Calculated properties

Crystal, Symmetry, Functional, Largest spin moment on one atom [μB]
EuPbTe2, R-3m, DFT-PBE, 6.638